Q: What does r2SCAN ΔSCF on r2SCAN+rVV10 geometries give for an I atom (in HfI3; bonded to Hf, and to Al of the surface; one of 3 alike) of reacted HfI4 (split into HfI3 (on Al and O) and I (on Al)) on bare α-Al2O3(0001) (coverage 0.73 per nm²) (remark: its lab check passed, but had no case like this; other products may be lower)?
A: The core-level I 3d5/2 binding energy (from the vacuum level of the adsorbate-free surface, calibrated to one measured line) is 625.67 eV.

Q: What does r2SCAN ΔSCF on r2SCAN+rVV10 geometries give for an I atom (bonded to Si, and to Ru of the surface) of intact adsorbed SiH2I2 on (0001) face of ruthenium with 25% of its hcp hollows filled by oxygen in a 2×2 superstructure (coverage 0.99 per nm²) (remark: its lab check passed, but had no case like this; at best metastable, as a reacted form is lower)?
A: The core-level I 3d5/2 binding energy (from the Fermi level, calibrated to one measured line) is 619.35 eV.

Q: What does PBEsol ΔSCF on r2SCAN+rVV10 geometries give for an I atom (bonded to C, and to 2 Cu of the surface) of intact adsorbed CH3I on bare Cu(111) (coverage 1.14 per nm²) (remark: its lab check passed, but had no case like this)?
A: The core-level I 3d5/2 binding energy (from the Fermi level, calibrated to one measured line) is 620.51 eV.

Q: What does PBEsol ΔSCF on r2SCAN+rVV10 geometries give for an I atom (in HfI3; bonded to Hf; one of 3 alike) of reacted HfI4 (split into ClHfI3 (with Cl from the slab, with no bond to the surface) and I (on Si)) on (2×1)-reconstructed Si(100) surface with each dimer atom capped by one Cl (coverage 0.85 per nm²) (remark: its lab check passed, but had no case like this; other products may be lower)?
A: The core-level I 3d5/2 binding energy (from the vacuum level of the adsorbate-free surface, calibrated to one measured line) is 625.39 eV.